Computed values

PBEsol gives GB diffusion of Ti in fcc Ir, Σ9 (221)[1-10] symmetric tilt boundary (remark: the same calculation in r2SCAN missed its lab check) a sum of migration energy along [1-10] and any defect formation energy of 3.19 eV, a sum of migration energy along [11-4] and any defect formation energy of 3.68 eV, an activation energy difference relative to bulk diffusion, along the easiest direction of -1.61 eV and a difference between grain-boundary and bulk activation energies plus segregation energy (lowest-barrier direction) of -1.82 eV.

PBEsol gives Mg diffusion along the Σ5(310)[001] symmetric tilt GB in bcc Mo (remark: the same calculation in r2SCAN missed its lab check; may depend on the cell's width) a sum of migration energy along [001] and any defect formation energy of 2.88 eV, a sum of migration energy along [1-30] and any defect formation energy of 2.88 eV, an activation energy difference relative to bulk diffusion, along the easiest direction of -1.27 eV and a difference between grain-boundary and bulk activation energies plus segregation energy (lowest-barrier direction) of -1.46 eV.

r2SCAN gives Sb diffusion in bulk hcp Ru (remark: this method missed its lab check) a sum of migration energy and any defect formation energy of 4.74 eV.

r2SCAN predicts that Ta diffusion in bulk fcc Rh (remark: this method missed its lab check) has a sum of migration energy and any defect formation energy of 3.71 eV.

r2SCAN gives Cl diffusion along the Σ13 (320)[001] symmetric tilt grain boundary in fcc Cu (remark: this method missed its lab check) a sum of migration energy along [001] and any defect formation energy of 1.13 eV and a sum of migration energy along [2-30] and any defect formation energy of 1.52 eV.